{"compound": "GaCuSeS", "space_group": "P-4, No. 81", "experiment": "GaCuSeS (I-42d): optical gap = 1.92 eV (absorption)", "method": "HSE", "theoretical band gap [eV]": 1.78}
{"compound": "Co2Nb2SiGe", "space_group": "P-4m2, No. 115", "system": "+2.4% uniaxial strain along [001]", "method": "HSE", "theoretical band gap [eV]": 1.61}